Simulation summary

When interstitial P (P$_\text{i}$) diffusion in tantalum (Im-3m) (PH$_{3}$/H$_{2}$ atmosphere at 1 bar per gas, treated as a dilute solid solution with no compound precipitation) is calculated with RPBE + harmonic transition-state theory on rescaled r2SCAN geometries and vibrations (remark: not checked against measurements; beyond the dilute limit, so only a formal value), the log10 P (permeability in atoms/m/s, T = 800 °C) is 17.3.

When interstitial S (S$_\text{i}$) diffusion in trinickel aluminide (Pm-3m) (H$_{2}$S/H$_{2}$ atmosphere at 1 bar per gas, treated as a dilute solid solution with no compound precipitation) is calculated with RPBE + harmonic transition-state theory on rescaled r2SCAN geometries and vibrations (remark: not checked against measurements; run without spin, though r2SCAN would give the crystal moments), the log10 P (permeability in atoms/m/s, T = 100 °C) is -21.1, the log10 P (permeability in atoms/m/s, T = 400 °C) is -2.7 and the log10 P (permeability in atoms/m/s, T = 800 °C) is 5.9.

When C migration by the interstitial mechanism in TaB2 (P6/mmm) (in the fastest direction, within the (001) plane, under 1 bar each of CH4 and H2, as if the solution stayed dilute and no compound formed) is calculated with r2SCAN+rVV10 + harmonic transition-state theory on rescaled r2SCAN geometries and vibrations (remark: not checked against measurements; the real crystal is probably full of vacancies, unlike this ideal one), the log10 P (permeability in atoms/m/s, T = 100 °C) is -69.1, the log10 P (permeability in atoms/m/s, T = 400 °C) is -26.1 and the log10 P (permeability in atoms/m/s, T = 800 °C) is -5.9.

When interstitial Br (Br$_\text{i}$) diffusion in tungsten mononitride (Pm-3m) (resting configuration: Br substitutes for N and expels it, in Br$_{2}$ gas at 1 bar, ideal dilute solution without compound formation) is calculated with RPBE + harmonic transition-state theory on rescaled r2SCAN geometries and vibrations (remark: not checked against measurements; the lowest interstitial has a host atom off its site, which may take a high barrier to reach; in the undisturbed crystal it would dissolve less, bind to vacancies much more strongly and perhaps move faster; the small cell strains the interstitial, raising its energy; one saddle of the network is mostly a move of host atoms, with an assumed prefactor; a lower path may have been missed), the log10 P (permeability in atoms/m/s, T = 100 °C) is -121.6, the log10 P (permeability in atoms/m/s, T = 400 °C) is -60.0 and the log10 P (permeability in atoms/m/s, T = 800 °C) is -31.4.

We ran r2SCAN+rVV10 + harmonic transition-state theory on rescaled r2SCAN geometries and vibrations on interstitial Br (Br$_\text{i}$) diffusion in tantalum nitride (P-6m2) (Br on the N site with that atom kicked out in the ground state, along the fastest diffusion direction, [001], at 1 bar Br$_{2}$, assuming a dilute solution and no compound formation) (remark: not checked against measurements; the small cell strains the interstitial, raising its energy; the small cell strains the saddle, raising its energy; a lower path may have been missed; reaching this path from the most stable site may cost more) and found that its log10 P (permeability in atoms/m/s, T = 100 °C) is -214.3, its log10 P (permeability in atoms/m/s, T = 400 °C) is -111.2 and its log10 P (permeability in atoms/m/s, T = 800 °C) is -63.4.

When S migration by the interstitial mechanism in VSi2 (P6222) (on the way S takes a site of Si and pushes that atom out, in the fastest direction, within the (001) plane, under 1 bar of S2, as if the solution stayed dilute and no compound formed) is calculated with PBEsol + harmonic transition-state theory on rescaled r2SCAN geometries and vibrations (remark: not checked against measurements; an unconverged hop may be higher; reaching this path from the most stable site may cost more), the log10 P (permeability in atoms/m/s, T = 100 °C) is -46.7, the log10 P (permeability in atoms/m/s, T = 400 °C) is -18.4 and the log10 P (permeability in atoms/m/s, T = 800 °C) is -5.3.

When N migration by the interstitial mechanism in W2C (P-31m) (at rest N takes a site of C and pushes that atom out, in the fastest direction, within the (001) plane, under 1 bar each of NH3 and H2, as if the solution stayed dilute and no compound formed) is calculated with r2SCAN + harmonic transition-state theory (remark: not checked against measurements; the lowest interstitial has a host atom off its site, which may take a high barrier to reach; in the undisturbed crystal it would dissolve less, bind to vacancies more strongly and perhaps move faster; one saddle of the network is mostly a move of host atoms, with an assumed prefactor; reaching this path from the most stable site may cost more), the log10 P (permeability in atoms/m/s, T = 100 °C) is -12.2, the log10 P (permeability in atoms/m/s, T = 400 °C) is 3.5 and the log10 P (permeability in atoms/m/s, T = 800 °C) is 10.9.

When interstitial N (N$_\text{i}$) diffusion in tungsten carbide (P-6m2) (N replacing C at rest, the C atom expelled, fastest diffusion direction, almost isotropic, under 1 bar of N$_{2}$ gas, ideal dilute solution, no compound phase) is calculated with r2SCAN+rVV10 + harmonic transition-state theory on rescaled r2SCAN geometries and vibrations (remark: not checked against measurements; a lower path may have been missed), the log10 P (permeability in atoms/m/s, T = 100 °C) is -66.7, the log10 P (permeability in atoms/m/s, T = 400 °C) is -28.7 and the log10 P (permeability in atoms/m/s, T = 800 °C) is -11.0.